Calculated properties

1. first intermediate in the aqueous cleavage of the Si-O bond of Si(OSiH3)2(NH2)-OSiH3 (a cluster model of silicon oxynitride) by HF with H3O⁺, 3 further explicit waters, etchant at 1 mol/L, its parts already together, associative path; at this point: adduct: ωB97M-V/SMD//B3LYP-D4 Si-O Wiberg bond order (bond to the leaving group) 0.68, intrinsic atomic orbital charge on the central Si 1.89 e, intrinsic atomic orbital charge on the leaving O -1.00 e, Si-F Wiberg bond order (new bond) 0.48